DFT results

Task: estimate the r2SCAN result for CaPdTe (space group P-6m2).
Answer: ΔHf -1.18 eV atom⁻¹

Q: What does HSE06 give for Rb3LaPm2S6 (space group C2/m) (remark: 4f levels left out)?
A: The calculated min. direct gap is 3.51 eV.

Task: estimate the r2SCAN result for LaPd10Pt2 (space group Fmmm).
Answer: imaginary dielectric function ε2 (interband only) at 3 eV 13 and imaginary dielectric function ε2 (interband only) at 5 eV 5.4

Q: What does r2SCAN give for Na6GaF12 (space group R-3)?
A: The Bader partial charge averaged over Na sites is 0.91 e, the Bader partial charge averaged over Ga sites is 2.19 e and the Bader partial charge averaged over F sites is -0.64 e.